superlattice of alternating (111) layers of perovskite SrTiO3 and BaZrO3, 2/2 cation-plane stacking, zero stress, P1 symmetry, pseudocubic a ≤ b ≤ c
functional: PBEsol on r2SCAN+rVV10 geometries
remark: not checked against measurements
a-axis Born effective charge averaged over the O atoms: -3.10 e
mean O BEC along b: -3.10 e
mean Born effective charge Z*cc of O: -3.10 e

Ru in place of one Si atom 0.4 Å below the Sc-terminated ScSi(010) surface, axes c < a < b
functional: r2SCAN+rVV10 on rescaled rev-vdW-DF2 geometries
remark: the same calculation in rev-vdW-DF2 missed its lab check on pure metals
formation energy of substitutional Ru on the Si site (referenced to the elemental solids): 1.19 eV